Compound	Space group	System	observed	Theory	Remark	Bulk elastic modulus [GPa]
monoclinic NaO2Br	C2/c, No. 15	-	-	PBEsol	-	27
monoclinic Fe2CoPd8	C2/m, No. 12	-	-	EAM (force field)	-	197
Sc2SbTe	Pmmn	on the lattice of Sc2SbSe	-	PBEsol	-	105
Sc3Cu2Cd	P4/mmm	-	-	HSE06	-	81
orthorhombic HfGe7N8O4	Imm2, No. 44	-	-	MACE-MPA-0 (machine-learned potential)	-	154
tetragonal Fr2NiH4	I4/mmm, No. 139	lattice fixed to that of Fr2PtH4	-	PET-MAD-S 1.6 (machine-learned potential)	-	9
In3Al4As4P3	R3m	-	-	SevenNet-0 (machine-learned potential)	-	60
cubic S	Pm-3m, No. 221	under an applied pressure of 1.5 GPa	S (Fddd) at ambient pressure: bulk modulus = 7.8 GPa (298 K)	PET-OMat-S (machine-learned potential)	-	91
tetragonal TaVSi	P4/nmm, No. 129	-	-	r²SCAN	-	218
monoclinic Ag3Cd2AsO6	C2/m, No. 12	-	-	MACE-MPA-0 (machine-learned potential)	-	99
W2RuNi2Si4	P3m1	-	-	r²SCAN	-	195
orthorhombic CaPb2Te3	Immm, No. 71	lattice fixed to that of CaSn2Te3	-	PBEsol	-	53
NbAl5	R32	-	-	HSEsol	-	116
monoclinic La6As3PSe2	C2/m, No. 12	-	-	PBEsol	-	75
tetragonal BaRu2SiP	I4mm, No. 107	-	-	r²SCAN	-	81
Ga5P2As2Sb	C2	-	-	r²SCAN	-	73
cubic MoCr4Ga	F-43m, No. 216	-	-	PBEsol	-	243
orthorhombic Nb3Ru5Ir4	Pmmm, No. 47	-	-	PBEsol	-	319
hexagonal CePdSi	P63/mmc, No. 194	-	-	r²SCAN	-	106
monoclinic Lu2OS2	P21/c, No. 14	-	-	SevenNet-0 (machine-learned potential)	-	90
tetragonal BeAg2VSe4	I-4, No. 82	-	-	MACE-MPA-0 (machine-learned potential)	-	49
Au2Cu3NiGa2	Amm2	-	-	r²SCAN	-	150
Cr3BP	Cmcm	-	-	SevenNet-0 (machine-learned potential)	doubtful: it relaxed to a cell whose proportions differ from the given one's by over 8%	208
tetragonal TiCoNiAl	P4222, No. 93	-	-	PBEsol	-	184